Simulation summary

At the PBE0-D3(BJ)//ωB97X-D3(BJ) level, the entrance-channel complex of the gas-phase RuF5 + SiH2Cl2 → Ru(SiHCl2)F4 + HF silylation (2S + 1 = 4) (remark: not checked against measurements) shows an enthalpy at 298 K relative to the separated reactants of -81.3 kJ/mol.